[r2SCAN] CrTa12 in R-3m: ε″ (interband, 0.5 eV) = 74, ε″ (interband, 0.75 eV) = 49, ε″ (interband, 1 eV) = 39, ε″ (interband, 1.25 eV) = 41, ε″ (interband, 1.5 eV) = 43, ε″ (interband, 2 eV) = 33
[r2SCAN] Zn4AuIrLa2 in Amm2: ε″ (interband, 0.5 eV) = 67, ε″ (interband, 0.75 eV) = 40, ε″ (interband, 1 eV) = 31, ε″ (interband, 1.25 eV) = 28, ε″ (interband, 1.5 eV) = 24, ε″ (interband, 2 eV) = 21